## amorphous InGaZnO_x (In/Ga/Zn molar ratio 2/2/1), metal with a share of the trapped electrons at interstitial H (charge -1; with two electrons trapped on metals)
r2SCAN results
remark: such values missed their lab check, which had only other elements; a learned potential made the glass; some sites may ionize in a larger cell; some sites aren't minima in HSE06; some sites include a lasting rearrangement of the glass; most sites are probably less stable than at charge +1
absolute value of C_Q(¹¹⁵In), averaged over 40 In-occupied sites: 264 MHz
minimum magnitude of the ¹¹⁵In quadrupolar coupling constant C_Q over 40 In sites: 114 MHz
maximum magnitude of the ¹¹⁵In quadrupolar coupling constant C_Q over 40 In sites: 468 MHz
1σ width of the distribution of indium-115 quadrupolar coupling (C_Q) magnitudes over 40 In sites: 83 MHz
19-site mean of the magnitude of C_Q = eQV_zz/h for In-115 bound to 4 O: 268 MHz

## a-In2O3, nearest metal to an H on metal at an O vacancy holding one H (charge +1)
HSE06 on r2SCAN geometries results
remark: such values missed their lab check, which had only other elements; a learned potential made the glass; some sites include a lasting rearrangement of the glass
absolute value of C_Q(¹¹⁵In), averaged over 21 In-occupied sites: 205 MHz
minimum magnitude of the ¹¹⁵In quadrupolar coupling constant C_Q over 21 In sites: 68 MHz
maximum magnitude of the ¹¹⁵In quadrupolar coupling constant C_Q over 21 In sites: 344 MHz
1σ width of the distribution of indium-115 quadrupolar coupling (C_Q) magnitudes over 21 In sites: 81 MHz
average absolute quadrupolar coupling constant C_Q of In-115, 8 sites bonded to 4 O and 1 H: 215 MHz
average absolute quadrupolar coupling constant C_Q of In-115, 13 sites bonded to 5 O and 1 H: 198 MHz